DFT results

We ran DFT-LDA on LaPrCF (R3m) and found that its electronic density of states at the Fermi level N(E_F) is 3.292 states/eV per atom, its avg. Fermi velocity v_F is 0.631 10⁵ m/s, its spin polarisation in the vicinity of the Fermi level is 87.56 % and its max. atomic spin moment m_s is 1.839 Bohr magnetons.
When orthorhombic TiZrGe (Cmcm) (+2.4% equibiaxial strain in (001), other strain components zero) is calculated with RPBE, the electronic density of states at the Fermi level N(E_F) is 1.419 states/eV per atom, the strain energy is 18.24 meV/atom and the mean biaxial stress (tension positive) is 5.996 GPa.
We ran rVV10 on hexagonal MoReTe₄ (P6̄m2) and found that its electronic density of states at the Fermi level N(E_F) is 0.654 states/eV per atom, its spin polarisation in the vicinity of the Fermi level is 31.51 % and its max. atomic spin moment m_s is 0.399 Bohr magnetons.
We ran r²SCAN on orthorhombic Nb₃CrN₄ (Imm2) (pressure: 6 GPa) and found that its electronic density of states at the Fermi level N(E_F) is 0.339 states/eV per atom.